First-principles data

At the PBEsol level, a neutral H interstitial in RbMgH2F [P4/mmm] (40-atom cell, from the pure elements) shows a defect formation energy of 2.32 eV.

At the BEEF-vdW level, a neutral Rh vacancy (site 2 of 2) in TaRu2RhAl2 [#99] (48-atom simulation cell, with respect to the elemental phases) (remark: doubtful: it includes the strain energy of another functional's geometry) shows a defect formation energy of 2.87 eV.

At the PBEsol level, a neutral Fe-on-Si antisite in Zr6FeSi2 [P31m] (27-atom cell, from the pure elements) shows a defect formation energy of 2.43 eV.

According to HSE06, neutral antisite Te on the Se sublattice (site 1 of 2) in Zn6S2Se3Te [#115] (24-atom simulation cell, with respect to the elemental phases) has a defect formation energy of 0.70 eV.

According to r2SCAN, a neutral Al-on-Ti antisite in TiMo5PtAl [Pmm2] (32-atom cell, from the pure elements) has a defect formation energy of 0.53 eV.

At the MS0 level, a neutral Si self-interstitial in Hf2CoNi2Si4 [#156] (36-atom simulation cell, with respect to the elemental phases) (remark: doubtful: it includes the strain energy of another functional's geometry) shows a defect formation energy of -0.56 eV.

According to rVV10, a neutral Sc vacancy (4-fold site) in Sc2I3 [#12] (30-atom supercell, Sc-rich conditions) has a defect formation energy of 2.23 eV.

According to r2SCAN, a neutral Rh self-interstitial in CaRh2O6 [#162] (27-atom simulation cell, with respect to the elemental phases) has a defect formation energy of -1.98 eV.